Simulation summary

Within BEEF-vdW, a neutral Y vacancy (3-fold site) in Y5Ir2Sb (Fmmm) (32-atom cell) is found to have a density of states within about 0.4 eV of the Fermi level of 0.872 states/eV per atom.
TaNb3Ru2 (Amm2) was studied in HSE (remark: doubtful: the average over energy may be far from the value at the Fermi level itself, and can even change the other way), where its density of states within about 0.4 eV of the Fermi level equals 0.598 states/eV per atom.
Within optPBE-vdW, V6WGe (#200) is found to have a density of states within about 0.4 eV of the Fermi level of 0.954 states/eV per atom.
AgRa2ReS4O2 (#139) was studied in r²SCAN, where its density of states within about 0.4 eV of the Fermi level equals 0.326 states/eV per atom.
A tin dopant on an antimony site (next to 1 Au, 2 Pt and 1 Sb) in Pt3AuSb8 (#148) (1 in every 16 substituted) was studied in vdW-DF-cx, where its density of states within about 0.4 eV of the Fermi level equals 0.281 states/eV per atom.
Ti8In2C3N3 (#164) was studied in rev-vdW-DF2, where its density of states within about 0.4 eV of the Fermi level equals 0.352 states/eV per atom.
A neutral carbon self-interstitial in Ta3Nb2TiC6 (#1) (supercell size: 24 atoms) was studied in HSE, where its density of states within about 0.4 eV of the Fermi level equals 0.250 states/eV per atom.
Within mBEEF, a lead dopant on a tantalum site in TaPd2 (#71) (1 in every 9 substituted) is found to have a density of states within about 0.4 eV of the Fermi level of 0.562 states/eV per atom.